First-principles data

We ran r2SCAN on Ti on Si's site next to interstitial C in 4H-SiC [P63mc] (4H polytype, charge +2, on the Si site with 4 C at 1.88 to 1.89 Å and the C site with 4 Si at 1.89 Å) (remark: such values missed their lab check) and found that its C 1s binding energy shift relative to defect-free bulk in the initial-state approximation (single atom 4.3 Å from the defect centre) is 0.97 eV.